{"formula": "InGaZnO4 in the amorphous state", "case": "In atom (bonded to 5 O; 3.05 Å from the defect) at an O vacancy holding two H (charge 0; as two H on metals; the missing O was bonded to 2 Ga and 1 Zn; nearest metals Ga at 1.9 Å, Zn at 2.1 Å, Ga at 2.5 Å, Ga at 3.1 Å and Zn at 3.4 Å)", "xc": "LAK on r2SCAN geometries", "remark": "such values missed their lab check, which had only other elements; a learned potential made the glass", "¹¹⁵In quadrupolar coupling constant C_Q [MHz]": 132}